DFT results

Calculations on C$_8$H$_{10}$N$_2$O$_6$ (P1) (at 4.5 GPa) with PBEsol+D3(BJ) (remark: doubtful) yield a m$_e$* of 3.79 m0. Calculations on BaPt2P (I41/amd) with DFT-HSE06 yield an atomic volume of 26.2 Å^3/atom. With DFT-r2SCAN, we obtain for BiPd$_6$Pb (Cmmm) (P4/mmm order) a N(E) within ~0.4 eV of E$_F$ of 0.428 states/eV per atom. Calculations on Te4As3PO2 (Cm) with MACE-MPA-0+D3(BJ) (machine-learned potential) yield a lowest zone-center optical phonon frequency (negative if imaginary) of -49.19 1/cm. With DFT-r2SCAN, we obtain for Ta6HfRu (I4/mmm) a N(E) within ~0.2 eV of E$_F$ of 0.915 states/eV per atom. Calculations on CuS$_2$C$_2$O$_6$F$_6$ (P-1) with rev-vdW-DF2 yield a maximum atom-resolved spin moment of 0.659 Bohr magnetons. Calculations on Co$_7$PdPt$_4$ (P-1) with DFT-PBEsol yield an atomic volume of 12.5 Å^3/atom. With DFT-r2SCAN, we obtain for CrTi$_2$Si$_6$ (C222) a N(E) within ~0.2 eV of E$_F$ of 0.333 states/eV per atom.